{"compound": "Ruddlesden-Popper Sr3Zr2O7", "system": "(001) film at +2% biaxial strain, space group Cmc21", "method": "r2SCAN+rVV10", "remark": "not checked against measurements", "effective number of nearest neighbors around Zr": 6, "maximum Zr displacement from the ideal position [Å]": 0.09, "maximum O displacement from the ideal position [Å]": 0.47}
{"compound": "m-ZrO₂ (P21/c)", "system": "clamped to the polar phase's (101) plane at -2% biaxial strain, in its own lowest orientation", "method": "r2SCAN+rVV10", "remark": "the monoclinic phase is strongly distorted", "effective coordination number around Zr": 6.2, "mean Zr bond length [Å]": 2.122, "effective coordination number around O": 3.2, "mean O bond length [Å]": 2.126}
{"compound": "polar orthorhombic (Pca21) ZrO₂ with N on 3.12% of the anion sites and compensating vacancies on 1.56% of the O sites", "system": "(001) film at 0% biaxial strain, Zr32O61N2 cell", "method": "r2SCAN+rVV10", "effective coordination number around Zr": 6.7, "mean Zr bond length [Å]": 2.146, "effective coordination number around O": 3.4, "mean O bond length [Å]": 2.146, "effective coordination number around N": 3.8, "mean N bond length [Å]": 2.138}
{"compound": "tetragonal (P42/nmc) ZrO2 with Se on 1.56% of the anion sites", "system": "stress-free, Zr32O63Se cell", "method": "r2SCAN+rVV10", "remark": "the tetragonal cell is distorted, and is tetragonal only on average", "effective coordination number around Zr": 6.3, "mean Zr bond length [Å]": 2.143, "effective coordination number around O": 3.2, "mean O bond length [Å]": 2.144, "effective coordination number around Se": 3.9, "mean Se bond length [Å]": 2.570}